First-principles data

Task: estimate the r2SCAN with spin–orbit coupling result for holes in Ti(AsO4)F (C2/c).
Answer: Seebeck coefficient at 900 K and a carrier concentration of 1e+18 cm⁻³ 824 uV/K, Seebeck coefficient at 900 K and a carrier concentration of 1e+19 cm⁻³ 626 uV/K, Seebeck coefficient at 900 K and a carrier concentration of 1e+20 cm⁻³ 428 uV/K and Seebeck coefficient at 900 K and a carrier concentration of 1e+21 cm⁻³ 240 uV/K

Q: What does HSE06 with spin–orbit coupling give for negative charge carriers (e⁻) in paraelectric tin thiohypodiphosphate?
A: The Seebeck coefficient at 900 K and a carrier concentration of 1e+18 cm⁻³ is -626 uV/K, the Seebeck coefficient at 900 K and a carrier concentration of 1e+19 cm⁻³ is -427 uV/K, the Seebeck coefficient at 900 K and a carrier concentration of 1e+20 cm⁻³ is -232 uV/K and the Seebeck coefficient at 900 K and a carrier concentration of 1e+21 cm⁻³ is -74 uV/K.